Calculated properties

aqueous conversion of [Ce(C2HO4)(H2O)8]³⁺ (capped square antiprismatic, singlet, ligand bound by 1 carboxyl O, protonated at carboxyl O) to [Ce(C2HO4)(H2O)6]³⁺ (square antiprismatic, singlet, ligand bound by 2 carboxyl O, protonated at carboxyl O), balanced by liquid water; ligand, in any protonation state: oxalate
functional: ωB97M-V/SMD//B3LYP-D4 with no outer waters
remark: not checked against measurements
change in standard Gibbs free energy at 25 °C: -13.5 kJ/mol

GaP, Ga vacancy neighboring H in an interstitial position, charge -1, spin 1/2, about Cs symmetry, nucleus: Ga with 4 P at 2.35 to 2.38 Å, 2.35 Å from the atom with the most spin, mean of 2 alike
functional: DD-PBE0 on HSE06 geometries
net spin within the atom's Voronoi cell: 0.012 electrons

a Si vacancy near the interface of SiO2 on Si(111), 4.0 Å into the Si from interface 1, at a site bonded to 4 Si
functional: DFT-HSE06
remark: one site in one model; a nearby site is lower; a lower state of another sort isn't counted; this method missed its lab check
energy level above the valence band of silicon for a vertical change of charge state from 0 to -1: 1.04 eV
energy gained by relaxing the defect in charge state -1 from the geometry of charge state 0: 0.21 eV
energy level above the valence band of silicon for a vertical change of charge state from -1 to 0: 0.42 eV
energy gained by relaxing the defect in charge state 0 from the geometry of charge state -1: 0.42 eV
mass-weighted distortion ΔQ (0/-1): 6.7 amu^½ Å

bare NiSi(010), in the setting Pnma, whose b is the shortest axis, Nb atom (in Cl3Nb; bonded to 3 Cl, and to 4 Si and 4 Ni of the surface) of reacted NbCl5 (split into Cl3Nb (on Ni and Si), Cl (on Si) and Cl (on Ni and Si)), coverage 0.89 per nm²
functional: r²SCAN ΔSCF on r²SCAN+rVV10 geometries
remark: its lab check passed, but had no case like this; the thin slab distorts; the surface is metastable, as it has a lower form; its calibration, in a metal, may not carry over; other products may be lower; less sure for a transition metal in a compound
Nb 3d5/2 core-level binding energy relative to EF (calibrated against one experimental peak): 203.58 eV

clean AlAs(001)-c(4×4)β surface, reaction In(CH3)3(g) → In(CH3)2* + CH3* (dissociative adsorption) at the two atoms of one dimer (bare As and bare As), middle dimer of its block, 1.28 nm² cell
functional: rev-vdW-DF2//r²SCAN+rVV10
remark: not checked against measurements
ΔE_ads of the pre-reaction complex (negative when bound): -0.52 eV
ΔE from isolated reactants to the product in its lowest-energy configuration found: -1.43 eV

gaseous CrI3, name: chromium triiodide
functional: binary-encounter-Bethe (BEB) theory on Hartree-Fock orbitals with an ωB97M-V threshold
remark: not checked against measurements; its ionization threshold is unsure
total electron ionization cross section at 10 eV: 0.141 Å²
total electron ionization cross section at 12 eV: 1.42 Å²

gaseous Si(OMe)2(OiPr), name: isopropoxodimethoxosilicon
functional: G0W0@ωB97X-D3(BJ)//ωB97X-D3(BJ)
remark: not checked against measurements
EB of occupied level 13 (numbered from the HOMO, degenerate levels grouped): 14.8 eV
EB of occupied level 14 (numbered from the HOMO, degenerate levels grouped): 15.2 eV
EB of occupied level 15 (numbered from the HOMO, degenerate levels grouped): 15.5 eV
EB of occupied level 16 (numbered from the HOMO, degenerate levels grouped): 15.7 eV
EB of occupied level 17 (numbered from the HOMO, degenerate levels grouped): 16.4 eV
EB of occupied level 18 (numbered from the HOMO, degenerate levels grouped): 16.8 eV

Ni at the Σ3 (110) twist grain boundary in bcc Mo, substituting for Mo, 2.37 solute atoms per nm²
functional: LAK + Landauer transport
remark: the same calculation in r2SCAN missed its lab check on pure metals' clean boundaries; may not be converged
change in specific resistance relative to the clean grain boundary: 0.091 fΩ m²
area-normalized resistance: 0.883 fΩ m²
mean electron reflectance: 49.5 %
Landauer conductance divided by cross-sectional area: 0.5611 ×10¹⁵ S/m²

baddeleyite (ZrO₂), La atom occupying a Zr lattice site neighboring F in an interstitial position, q = -2
functional: DFT-r2SCAN
remark: such values missed their lab check, which had only other elements
initial-state Zr 3d core-level shift ΔEB with respect to the perfect crystal for the atom at 2.8 Å from the defect centre: -0.32 eV
initial-state Zr 3d core-level shift ΔEB with respect to the perfect crystal for the atom at 3.2 Å from the defect centre: -0.14 eV

hydrogenated amorphous silicon carbide (SiC:H) with 42% H (modelled as Si40C44H60), reaction Si-Si + CH3OH → Si-OCH3 + H-Si of one molecule with one Si-Si bond, at one 2.38 Å bond picked as typical, with the attacked Si bonded to 3 C and 1 Si, and the leaving Si to 3 C and 1 Si at angles of 97°, 109° and 115° to the bond
functional: transition-state theory on r²SCAN+rVV10
remark: not checked against measurements; the glass is a bond-switching model; other bonds change too; no tunnelling or back reaction
log₁₀(k0/s⁻¹) at 900 °C, with the zero-point term absorbed into the prefactor k0: 11.2

amorphous In-Ga-Zn-O (In:Ga:Zn = 2:1:2), O atom (bonded to 2 In and 2 Zn; to 2 In and 1 Zn without the defect; 3.90 Å from the defect) at interstitial H (charge -1; as a hydroxyl; nearest metals In at 2.6 Å, In at 2.7 Å, Ga at 2.7 Å, In at 2.8 Å and In at 3.0 Å)
functional: DFT-r2SCAN
remark: not checked against measurements; a learned potential made the glass; it may ionize in a larger cell; metals trap two of the electrons, and in HSE06 such forms are almost never as stable as charge +1; includes a lasting rearrangement of the glass; without the cell's charged background, about 0.2 eV higher per unit of positive charge; with the core hole its sign may differ
initial-state O 1s core-level shift (CLS) from the mean O binding energy in the defect-free film: 0.00 eV
initial-state O 1s core-level shift (CLS) from the same atom's binding energy in the pristine structure: 0.47 eV

Si, substitutional N neighboring substitutional Sb, lowest-energy configuration for each charge state
functional: DFT-r2SCAN
lowest principal elastic dipole moment at charge 0 (positive sign: defect expands the lattice): -13.7 eV
P2 (q = 0), elastic dipole tensor eigenvalue with P1 ≤ P2 ≤ P3 (positive for expansion): -13.7 eV
P1 in the 0 charge state (elastic dipole principal values ordered P1 ≥ P2 ≥ P3, positive for dilatation of the crystal): 7.6 eV